Simulation summary

- zinc-blende GaP [F-43m]: r²SCAN lattice thermal conductivity in its best direction at 300 K by the Boltzmann equation in r2SCAN 102.30 W/(m K), rise in the lattice thermal conductivity in r2SCAN at 300 K with one isotope of each element 10.72 %
- Th6Mn23-type Lu6Fe23 [Fm-3m, No. 225]: r²SCAN+DMFT at 600 K with a fixed double counting resistivity's change with a tenth of the assumed scattering rate 3 %, paramagnet's power factor at 600 K by DMFT 1.3 μW/(cm K²), paramagnet's electronic thermal conductivity at 600 K by DMFT 11.4 W/(m K)
- NiFeS4 [P2_1/c, No. 14]: r²SCAN shear modulus 101 GPa, Young's modulus 235 GPa
- ordered Sn0.5Ge0.5O2 [I4_1md, No. 109]: BSE on r²SCAN linear dichroism of the O K edge 1.97 Mb, depth of the O K edge's first peak under the conduction band by the Bethe-Salpeter equation -2.2 eV